| Formula | Symmetry | Theory | Remark | Formation energy referenced to the P2/m phases of Ru3Ni2Al5 and Ru3Cu2Al5 [meV atom⁻¹] |
|---|---|---|---|---|
| Ru3CuNiAl5 | #6 | LDA | doubtful: it includes the strain energy of another functional's geometry | -2.892 |